Computed values

OFR2 run on Zr2S3Se [Fmm2] finished: DOS within ~0.2 eV of E_F = 0.432 states/eV per atom
r²SCAN+SOC run on InCaSrN [Cmcm] finished: DOS within ~0.2 eV of E_F = 0.287 states/eV per atom
LDA run on Pt4MnY2As3 [P-4m2] finished: DOS within ~0.2 eV of E_F = 0.648 states/eV per atom, spin polarisation of the electronic states near the Fermi level = 18.37 %, largest on-site spin moment = 3.483 μ_B
HSE12s run on In2Ag2MgSr [P-3m1], +1% (0001) biaxial strain finished: DOS within ~0.2 eV of E_F = 0.392 states/eV per atom, avg. in-plane stress (+ = tension) = 1.205 GPa
PBEsol run on Ni2PdCoSi4 [Pm] finished: DOS within ~0.2 eV of E_F = 0.260 states/eV per atom
PBEsol run on CuZr [Cm] finished: DOS within ~0.2 eV of E_F = 1.004 states/eV per atom
HSE06 run on NiLaO3 [P4/mbm] finished: DOS within ~0.2 eV of E_F = 0.093 states/eV per atom, spin polarisation of the electronic states near the Fermi level = 100 %, largest on-site spin moment = 1.202 μ_B
AM05 run on NbZrBa2O6 [P4/mmm] finished: DOS within ~0.2 eV of E_F = 0.248 states/eV per atom
PBEsol run on Ni2CoTi2Si4 [P-3m1] finished: DOS within ~0.2 eV of E_F = 0.625 states/eV per atom, G_VRH = 51.28 GPa, Hill Young's modulus E_H = 139.6 GPa, C11 = 261.8 GPa, C12 = 128.4 GPa, C13 = 127.7 GPa
r²SCAN-L run on GaRh6Zr [P4/mmm] finished: DOS within ~0.2 eV of E_F = 0.794 states/eV per atom
LDA run on CoAuAl [F-43m] (remark: not the ground state) finished: DOS within ~0.2 eV of E_F = 1.939 states/eV per atom, average Fermi velocity = 1.632 10⁵ m/s, spin polarisation of the electronic states near the Fermi level = -75.44 %, largest on-site spin moment = 1.386 μ_B
HSE06 run on SiMnSe4 [C2/m] finished: DOS within ~0.2 eV of E_F = 0.072 states/eV per atom, spin polarisation of the electronic states near the Fermi level = 86.28 %, largest on-site spin moment = 3.621 μ_B
PBEsol run on La4Au3Ag [Pmm2] finished: DOS within ~0.2 eV of E_F = 0.801 states/eV per atom, G_VRH = 12.32 GPa, Hill Young's modulus E_H = 34.87 GPa, ν (Hill average) = 0.415, polycrystalline longitudinal elastic wave velocity v_l = 2.959 km/s, polycrystalline transverse sound velocity = 1.126 km/s
vdW-DF-C09 run on SnCuMn2S4 [I-42m], with the lattice vectors of Mn2AgSnS4 finished: DOS within ~0.2 eV of E_F = 0.502 states/eV per atom, largest on-site spin moment = 3.993 μ_B
OFR2 run on Hf2InC MAX phase [P63/mmc] finished: DOS within ~0.2 eV of E_F = 0.250 states/eV per atom
rMS-RPBEl run on Al5Cu2NiCoRu [Amm2], [001] axis strained uniaxially by -1.2% finished: DOS within ~0.2 eV of E_F = 0.255 states/eV per atom, spin polarisation of the electronic states near the Fermi level = 9.98 %, largest on-site spin moment = 0.575 μ_B
HISS run on Pb4La5 [C2/m] finished: DOS within ~0.2 eV of E_F = 0.520 states/eV per atom
r²SCAN+SOC run on Y3TiO [Pm-3m], on the lattice of Y3ZrO finished: DOS within ~0.2 eV of E_F = 0.824 states/eV per atom, largest on-site spin moment = 1.395 μ_B, magnitude of the largest atomic orbital magnetic moment = 0.025 μ_B
LAK run on TaRh2Al [P4/mmm] finished: DOS within ~0.2 eV of E_F = 0.456 states/eV per atom, average Fermi velocity = 6.420 10⁵ m/s
mBEEF run on Fe3Ni5 [R-3m], +1.6% biaxial strain in the (0001) plane finished: DOS within ~0.2 eV of E_F = 0.874 states/eV per atom, spin polarisation of the electronic states near the Fermi level = -68.38 %, largest on-site spin moment = 2.850 μ_B
HSE06 run on CuTiSiP [P4/nmm], with the lattice vectors of ZrCuSiP finished: DOS within ~0.2 eV of E_F = 0.197 states/eV per atom
PBEsol run on Ni3Ti5 [P4/mmm], +2.4% equibiaxial strain in (001), other strain components zero finished: DOS within ~0.2 eV of E_F = 1.143 states/eV per atom, E(ε) − E(0) = 13.95 meV per atom, avg. in-plane stress (+ = tension) = 7.097 GPa
TM run on Ge3Si2C [Cm] finished: DOS within ~0.2 eV of E_F = 0.079 states/eV per atom
r²SCAN+SOC run on In2Hf2C [R-3m] finished: DOS within ~0.2 eV of E_F = 0.332 states/eV per atom